Computed values

rev-vdW-DF2 gives InPS₂Se₂ (P1, no. 1) a bulk modulus of 24 GPa.